DFT results

formula & space group & theory & atomic volume [Å³ per atom] \\
\hline
tetragonal Sr$_2$LaYFe$_2$Al$_2$O$_{11}$ & P4/mmm & r2SCAN+U & 12.0 \\